DFT results

CuHgTeBr in Pmma, #51, (001) surface by r2SCAN+rVV10 => surface formation energy 0.3 J/m²
CoBe<sub>2</sub> in Cmmm, #65 by r²SCAN => density 5.08 g/cc, ΔE vs. competing phases 28 meV atom⁻¹, atomization energy per atom 4.30 eV/atom, Fermi-level density of states 0.34 per eV per atom
Pb<sub>2</sub>GeO<sub>6</sub> in Pbcn, #60 by r²SCAN => formation enthalpy -1.2 eV/atom
Mg<sub>4</sub>Ni<sub>3</sub>Pt<sub>9</sub> in Pm-3m, #221 by r²SCAN => theoretical band gap E<sub>g</sub> 0.0 eV
MgRh<sub>2</sub>Ga in P4/mmm, #123, (102) surface by r²SCAN => surface formation energy 1.9 J/m²
Sc<sub>2</sub>PdAu in Fm-3m, #225, (110) surface by RPBE => E<sub>ad</sub> of H using RPBE -0.55 eV, RPBE adsorption energy of CO -1.28 eV, difference in adsorption energy (H minus CO) calculated with the RPBE functional 0.73 eV
BeV<sub>2</sub>O<sub>6</sub> in P4<sub>3</sub>2<sub>1</sub>2, #96 by r2SCAN+U => relative volume change on filling with lithium -16.8 %, V<sub>avg</sub> for Li intercalation 2.87 V, decomposition energy after filling with lithium (negative if stable) 91 meV atom⁻¹, moles of Li atoms taken up per mole of host formula units 1, average binding energy E<sub>b</sub> of Li inserted into the lattice voids 2.87 eV
SrMgSi<sub>2</sub>O<sub>6</sub> in C2/c, #15 by HSE => theoretical minimum direct band gap 6.87 eV